| crystal | space group | case | functional | remark | surface energy [J/m²] | experiment |
|---|---|---|---|---|---|---|
| V | Im-3m | (110) surface, 8.5 Å film | DFT-PBE | - | 2.36 | V (bcc, Im-3m): mean surface energy = 2.5 J/m² |
| AlAu₂Mn | Fm-3m | (110) surface plane, 9.0 Å thin film | DFT-PBE | - | 0.97 | - |
| IrRu | C2/m | (100) surface plane, 17.5 Å thin film | PET-MAD-S 1.6 (machine-learned potential) | - | 2.48 | - |
| AgAu₂ | P-3m1 | (11-20) surface plane, 5.8 Å thin film | DFT-PBEsol | - | 1.22 | - |
| BiSb | R3m | (11-20) surface, 11.1 Å film | DFT-PBE | doubtful: it includes the strain energy of another functional's geometry | 0.34 | - |
| InGaN2 | Pmc21 | (010) surface, 5.8 Å film | PET-OMat-S+D3(BJ) (machine-learned potential) | - | 1.62 | - |
| GeSiW | Fmm2 | (010) surface plane, 7.0 Å thin film | DFT-PBE | - | 1.86 | - |
| ordered In₀.₅Ga₀.₅Te | R-3m | (11-20) surface plane, 6.3 Å thin film | r2SCAN+SOC | doubtful: it includes the strain energy of another functional's geometry | 0.29 | - |
| In2GaSbAs2 | P3m1 | (11-20) surface, 4.3 Å film | PET-OMat-S (machine-learned potential) | - | 0.30 | - |
| alpha-B | R-3m | (0001) surface plane, 8.3 Å thin film | TPSS | doubtful: it includes the strain energy of another functional's geometry | 3.58 | - |
| In2GaP2As | P3m1 | (11-20) surface, 4.1 Å film | DFT-PBEsol | - | 0.51 | - |
| Cs2ZrF6 | P-3m1 | (10-10) surface, 16.1 Å film | SevenNet-0+D3(BJ) (machine-learned potential) | - | 0.27 | - |
| AlCTi₂ MAX phase | P6₃/mmc | (11-20) surface plane, 6.1 Å thin film | DFT (r2SCAN) | doubtful: it includes the strain energy of another functional's geometry | 2.53 | - |
| Ge₂PbSi | R3m | (11-20) surface plane, 4.2 Å thin film | DFT-PBEsol | - | 0.64 | - |
| zinc-blende CdS | - | (110) surface plane, 6.2 Å thin film | PW91 | doubtful: it includes the strain energy of another functional's geometry | 0.39 | - |
| alpha-PbO2-type SnO2 | Pbcn | (001) surface, 10.5 Å film | DFT-PBE | doubtful: it includes the strain energy of another functional's geometry | 1.33 | - |